Calculated properties

Ru growth on Ru(0001) by thermal ALD with EBBDRu followed by (CH3)2NNH2, doses: 10 Pa for 2 s then 100 Pa for 10 s, with 5 s purges, PhEt: ethylbenzene by a mean-field microkinetic model on RPBE//rev-vdW-DF2 (worse than guessing on published processes) (remark: this model missed its lab check; the precursor already loosens a ligand as it lands; the model has no sink for the precursor's carbon, so any that stays limits growth; near this end, the cycles swing, perhaps falsely, and their mean is taken) -> ALD window start temperature (temperature scan 50 to 400 °C) 400 °C
thermal ALD of Mo on Mo(110) from MoH2(EtCp)2, then O2, then H2, doses: 10 Pa for 2 s then 100 Pa for 10 s then 100 Pa for 10 s, with 5 s purges by a mean-field microkinetic model on optB88-vdW//rev-vdW-DF2 (worse than guessing on published processes) (remark: this model missed its lab check; the precursor already loosens a ligand as it lands; the model has no sink for the precursor's carbon, so any that stays limits growth; saturation is unsure, as dense layers rebuild the surface) -> ALD window start temperature (temperature scan 50 to 400 °C) 400 °C